Relaxed structures from a DFT study of the reaction C2H4(g) → C2H4* (addition to dangling bonds; one C atom bonds to each site) at the two atoms of one dimer (bare Ge and bare Ge) on otherwise Cl-covered Ge(001)-2×1

They can include metastable forms and reference structures, such as a clean host or a free molecule. Learned potentials proposed many of the starting structures, and made any amorphous part.

A slab (C2Cl14Ge112H36), relaxed in r2SCAN+rVV10 with the first 64 atoms held:
164
Lattice="16.001 0 0 0 16.001 0 0 0 25" pbc="T T F"
H 2 0.829 6
H 6 0.829 6
H 10.001 0.829 6
H 14.001 0.829 6
H 2 3.171 6
H 6 3.171 6
H 10.001 3.171 6
H 14.001 3.171 6
H 2 4.829 6
H 6 4.829 6
H 10.001 4.829 6
H 14.001 4.829 6
H 2 7.171 6
H 6 7.171 6
H 10.001 7.171 6
H 14.001 7.171 6
H 2 8.83 6
H 6 8.83 6
H 10.001 8.83 6
H 14.001 8.83 6
H 2 11.172 6
H 6 11.172 6
H 10.001 11.172 6
H 14.001 11.172 6
H 2 12.83 6
H 6 12.83 6
H 10.001 12.83 6
H 14.001 12.83 6
H 2 15.172 6
H 6 15.172 6
H 10.001 15.172 6
H 14.001 15.172 6
Ge 2 2 7
Ge 6 2 7
Ge 10.001 2 7
Ge 14.001 2 7
Ge 2 6 7
Ge 6 6 7
Ge 10.001 6 7
Ge 14.001 6 7
Ge 2 10.001 7
Ge 6 10.001 7
Ge 10.001 10.001 7
Ge 14.001 10.001 7
Ge 2 14.001 7
Ge 6 14.001 7
Ge 10.001 14.001 7
Ge 14.001 14.001 7
Ge 0 2 8.414
Ge 4 2 8.414
Ge 8.001 2 8.414
Ge 12.001 2 8.414
Ge 0 6 8.414
Ge 4 6 8.414
Ge 8.001 6 8.414
Ge 12.001 6 8.414
Ge 0 10.001 8.414
Ge 4 10.001 8.414
Ge 8.001 10.001 8.414
Ge 12.001 10.001 8.414
Ge 0 14.001 8.414
Ge 4 14.001 8.414
Ge 8.001 14.001 8.414
Ge 12.001 14.001 8.414
Ge 4.029 0 9.825
Ge 7.977 0 9.826
Ge 12.025 0 9.826
Ge 15.972 0 9.822
Ge 4.029 4.001 9.824
Ge 7.978 4.001 9.827
Ge 12.027 3.998 9.822
Ge 15.966 4.002 9.826
Ge 4.024 8 9.819
Ge 7.975 8.001 9.815
Ge 12.036 8 9.816
Ge 15.969 8.001 9.819
Ge 4.029 12 9.824
Ge 7.978 12 9.827
Ge 12.027 12.003 9.822
Ge 15.966 11.999 9.826
Ge 10.003 8 11.139
Ge 2 0 11.159
Ge 10 0 11.173
Ge 1.999 3.999 11.156
Ge 10.006 4.002 11.168
Ge 1.996 8 11.153
Ge 1.999 12.002 11.156
Ge 10.006 11.999 11.168
Ge 6.004 0 11.313
Ge 14.001 0 11.31
Ge 6.004 4.002 11.313
Ge 13.991 4.009 11.316
Ge 5.999 8.001 11.296
Ge 14.004 8 11.31
Ge 6.004 11.999 11.313
Ge 13.991 11.992 11.316
Ge 1.998 2 12.535
Ge 1.993 6.001 12.529
Ge 10.037 6.015 12.525
Ge 1.993 10 12.53
Ge 10.037 9.985 12.524
Ge 1.998 14.001 12.535
Ge 10.004 2.004 12.55
Ge 10.003 13.997 12.55
Ge 6.004 2.002 12.771
Ge 13.995 2.001 12.763
Ge 6.003 6.014 12.762
Ge 13.952 6.008 12.775
Ge 6.003 9.988 12.762
Ge 13.953 9.993 12.775
Ge 6.004 14 12.771
Ge 13.995 14 12.763
Ge 8.115 6.015 14.044
Ge 8.116 9.987 14.042
Ge 0.085 2 14.076
Ge 3.91 1.999 14.077
Ge 8.088 2.005 14.097
Ge 11.917 2.013 14.095
Ge 0.065 5.992 14.054
Ge 3.906 6.004 14.075
Ge 11.885 6.17 14.131
Ge 11.886 9.831 14.13
Ge 0.065 10.008 14.054
Ge 3.906 9.998 14.076
Ge 0.085 14 14.076
Ge 3.91 14.002 14.077
Ge 8.088 13.997 14.098
Ge 11.917 13.988 14.095
Ge 8.93 8.001 15.249
Ge 0.735 -0.001 15.331
Ge 3.256 0 15.333
Ge 8.75 0 15.345
Ge 11.273 0 15.343
Ge 0.732 4.006 15.326
Ge 3.254 4.002 15.325
Ge 8.782 4.027 15.297
Ge 11.305 4.073 15.28
Ge 0.695 8 15.299
Ge 3.211 8.001 15.319
Ge 11.306 11.929 15.28
Ge 0.732 11.994 15.326
Ge 3.254 11.999 15.326
Ge 8.783 11.973 15.297
Ge 11.511 8.002 15.84
H 6.692 7.093 16.773
H 6.714 8.948 16.788
C 7.237 8.013 16.951
Cl 4.013 4.024 17.345
Cl 11.964 4.086 17.343
Cl 8.029 4.188 17.334
Cl 15.927 8 17.315
Cl 8.032 11.809 17.334
Cl 11.965 11.916 17.343
Cl 4.014 11.98 17.345
Cl -0.001 -0.001 17.353
Cl 3.994 0 17.356
Cl 8.014 -0.001 17.371
Cl 11.996 0 17.371
Cl 0.002 4.009 17.352
Cl 3.865 8.001 17.389
Cl 0.003 11.992 17.352
C 8.484 7.994 17.511
H 8.942 7.057 17.811
H 8.964 8.915 17.825
